According to r2SCAN, Hf2ReAg in P4/mmm has a ρ of 14.54 g cm⁻³, a signed distance to the hull of all other phases (positive above) of -2 meV per atom, a cohesive energy of 6.04 eV per atom and a density of states at the Fermi level of 0.75 per eV per atom.

At the r2SCAN level, BaPbAlNbO6 in F-43m shows a ρ of 7.52 g cm⁻³, a signed distance to the hull of all other phases (positive above) of 45 meV per atom and a cohesive energy of 5.98 eV per atom.

At the r2SCAN+rVV10 level, RhSbAs in P2_1/c shows a ρ of 8.49 g cm⁻³, a signed distance to the hull of all other phases (positive above) of -25 meV per atom and a cohesive energy of 4.46 eV per atom. In experiments on it, the density is 8.55 g/cm³ (arsenopyrite, 298 K).

According to r2SCAN+rVV10, NdCdOBr3 in P-3m1 has a ρ of 5.47 g cm⁻³ and a signed distance to the hull of all other phases (positive above) of 37 meV per atom.

According to PBE, Y2MoRuB4 in Pmn2_1 has a ρ of 6.75 g cm⁻³, a signed distance to the hull of all other phases (positive above) of 50 meV per atom, a cohesive energy of 6.34 eV per atom and a density of states at the Fermi level of 0.22 per eV per atom.

According to r2SCAN, CaRhAs in Pnma has a ρ of 6.44 g cm⁻³, a signed distance to the hull of all other phases (positive above) of 28 meV per atom, a cohesive energy of 4.44 eV per atom and a density of states at the Fermi level of 0.44 per eV per atom.

At the r2SCAN level, ScMgRuAg2 in I4mm shows a ρ of 7.44 g cm⁻³, a cohesive energy of 3.81 eV per atom and a density of states at the Fermi level of 0.346 per eV per atom.

According to r2SCAN, Mg2PtGe in P63/mmc has a ρ of 7.46 g cm⁻³, a signed distance to the hull of all other phases (positive above) of 9 meV per atom, a cohesive energy of 3.85 eV per atom and a density of states at the Fermi level of 0.18 per eV per atom.

According to r2SCAN, ZnPtF6 in R-3 has a ρ of 6.32 g cm⁻³, a signed distance to the hull of all other phases (positive above) of -85 meV per atom and a cohesive energy of 3.51 eV per atom. In experiments on ZnPtF6 (R-3), the density is 6.31 g/cm³ (LiSbF6 type, powder).

According to r2SCAN+rVV10, Li2BiAuSe3 in Cc has a ρ of 6.71 g cm⁻³ and a cohesive energy of 3.25 eV per atom.

According to r2SCAN, NaLiHgS2 in P3m1 has a ρ of 4.74 g cm⁻³, a signed distance to the hull of all other phases (positive above) of 6 meV per atom and a cohesive energy of 2.76 eV per atom.

According to r2SCAN, Li2Ni12P7 in P-6 has a ρ of 6.39 g cm⁻³, a signed distance to the hull of all other phases (positive above) of -16 meV per atom, a cohesive energy of 4.55 eV per atom and a density of states at the Fermi level of 0.52 per eV per atom.

At the r2SCAN level, LaBN in Cmcm shows a ρ of 6.33 g cm⁻³, a cohesive energy of 6.19 eV per atom and a density of states at the Fermi level of 0.273 per eV per atom.

At the r2SCAN+rVV10 level, Sb3AsO6 in P-1 shows a ρ of 5.48 g cm⁻³, a signed distance to the hull of all other phases (positive above) of 15 meV per atom and a cohesive energy of 4.26 eV per atom.

According to r2SCAN, Bi2ZnO4 in I222 has a ρ of 7.94 g cm⁻³, a signed distance to the hull of all other phases (positive above) of 99 meV per atom and a cohesive energy of 3.77 eV per atom.

According to r2SCAN, SrCaHgSbAs in Cmc21 has a ρ of 5.89 g cm⁻³, a signed distance to the hull of all other phases (positive above) of 34 meV per atom and a cohesive energy of 2.92 eV per atom.

According to r2SCAN+rVV10, RbKGe2Cl6 in P21/c has a ρ of 2.81 g cm⁻³, a signed distance to the hull of all other phases (positive above) of 0 meV per atom and a cohesive energy of 3.33 eV per atom.

At the r2SCAN+rVV10 level, CsMgP in P4/nmm shows a ρ of 3.67 g cm⁻³, a signed distance to the hull of all other phases (positive above) of -156 meV per atom and a cohesive energy of 2.86 eV per atom.

At the r2SCAN+rVV10 level, ScGaO2(OH)2 in Pm shows a ρ of 3.91 g cm⁻³ and a cohesive energy of 5.16 eV per atom.

According to r2SCAN, NaCaBi in P6_3/mmc has a ρ of 5.04 g cm⁻³, a cohesive energy of 2.64 eV per atom and a density of states at the Fermi level of 0.004 per eV per atom.

At the r2SCAN level, BaMo2N4 in P-62c shows a ρ of 5.10 g cm⁻³, a cohesive energy of 5.34 eV per atom and a density of states at the Fermi level of 0.415 per eV per atom.

According to r2SCAN, SrAg2 in Fd-3m has a ρ of 6.90 g cm⁻³, a cohesive energy of 2.70 eV per atom and a density of states at the Fermi level of 0.606 per eV per atom.

At the r2SCAN+rVV10 level, Be4O(SO4)3 in F-43c shows a ρ of 1.95 g cm⁻³, a signed distance to the hull of all other phases (positive above) of 48 meV per atom and a cohesive energy of 5.16 eV per atom.

According to r2SCAN+rVV10, KLaSe3 in Pmmn has a ρ of 4.63 g cm⁻³, a signed distance to the hull of all other phases (positive above) of 37 meV per atom and a cohesive energy of 4.31 eV per atom.